## rearranged form of bare monoclinic HfO2(001), then modified (added HCl: 5.7 per nm²), recoil ejection of HfCl from the surface, collective outward surface-normal kick of HfCl, 5 Hf-O and 1 Hf-Cl substrate bonds, Hf 2.21 Å below the highest atom, 1.06 nm² cell, 0 K
r2SCAN+rVV10 on r2SCAN geometries results
remark: not checked against measurements
frozen-atom removal energy (to take neutral HfCl far away with every atom frozen): 20.93 eV

## initially bare Al(110), then modified (added Br: 6.7 per nm²), recoil ejection of AlBr from the surface, kick along the outward normal to the group AlBr as a whole with ligands that it shared with its neighbours, which has 7 Al-Al, 1 Al-Br and 1 Br-Al bonds to the surface and whose Al lies 2.24 Å below the highest atom, 0.90 nm² cell at 0 K
DFT (r2SCAN) results
remark: this method missed its lab check on differences between elements' cohesive energies
frozen-atom removal energy (to take neutral AlBr far away with every atom frozen): 2.89 eV